{"formula": "the aqueous cleavage of the Si-H bond of SiH2(GeH3)-H (a cluster model of SiGe) by HF2⁻ with NH4⁺", "case": "3 further explicit waters, etchant at 1 mol/L, its parts already together, associative path", "xc": "ωB97M-V/SMD//B3LYP-D4", "remark": "this method missed its lab check", "gas-phase ΔE_el part of the activation Gibbs energy at 25 °C [kJ/mol]": 15.6, "continuum solvation term of the activation Gibbs energy ΔG‡ at 25 °C [kJ/mol]": 12.5, "vibrational zero-point term in the activation Gibbs energy at T = 25 °C [kJ/mol]": 1.4, "thermal enthalpy contribution to ΔG‡ at 25 °C [kJ/mol]": 0.7, "−TΔ‡S (25 °C) [kJ/mol]": 46.7}
{"formula": "amorphous In-Zn oxide (In:Zn = 2:1)", "case": "O atom (bonded to 3 In and 1 Zn; 3.28 Å from the defect) at interstitial H (charge +1; as a hydroxyl; nearest metals Zn at 2.4 Å, In at 2.6 Å, In at 2.8 Å, In at 2.9 Å and In at 3.0 Å)", "xc": "r²SCAN", "remark": "not checked against measurements; a learned potential made the glass; the structure isn't a minimum in HSE06; without the cell's charged background, about 0.2 eV higher per unit of positive charge; with the core hole its sign may differ", "O 1s binding energy shift without final-state effects, relative to the O average in the defect-free film [eV]": 0.11, "initial-state O 1s core-level binding energy shift relative to the same atom in the defect-free structure [eV]": 0.01}
{"formula": "zinc blende BeO with Mg on 41.7% of the cation sites", "case": "stress-free, one quasi-random Be28Mg20O48 cell", "xc": "r2SCAN+rVV10", "remark": "not checked against measurements", "ΔE relative to wurtzite [meV per formula unit]": 36.7}
{"formula": "amorphous In-Ga oxide (In:Ga = 1:5)", "case": "O atom (of those within 4 Å) whose 1s level changes most at interstitial H (charge -1)", "xc": "r²SCAN", "remark": "such values missed their lab check; a learned potential made the glass; some sites include a lasting rearrangement of the glass; most sites probably have a lower form", "absolute value of C_Q(¹⁷O), averaged over the 8 sites with 1 In + 2 Ga coordination [MHz]": 5.66, "absolute value of C_Q(¹⁷O), averaged over the 5 sites with 1 In + 3 Ga coordination [MHz]": 2.87}